Computed values

With PBEsol, we obtain for interstitial W diffusion in diamond cubic Si (path: the lowest for long-range travel, charge +1) (remark: a change of spin could lower the barrier; the same calculation in r2SCAN missed its lab check) a migration volume (positive if pressure raises the barrier) of 12.3 Å³, a slope of the migration barrier with tensile biaxial strain in the (001) plane of -87 meV/%, a slope of the migration barrier with tensile strain under uniaxial stress along [110] (minimum over orientations) of -67 meV/% and a slope of the migration barrier with tensile strain under uniaxial stress along [110] (maximum over orientations) of -14 meV/%.
With r2SCAN, we obtain for interstitial Ge diffusion in corundum (Al₂O₃) (path: the lowest for long-range travel, charge +4) (remark: a rival form or path lies close; not checked against measurements) a migration volume (positive if pressure raises the barrier) of 7.3 Å³, a slope of the migration barrier with tensile biaxial strain in the (001) plane of -29 meV/%, a slope of the migration barrier with tensile strain under uniaxial stress along [100] (minimum over orientations) of -68 meV/% and a slope of the migration barrier with tensile strain under uniaxial stress along [100] (maximum over orientations) of 20 meV/%.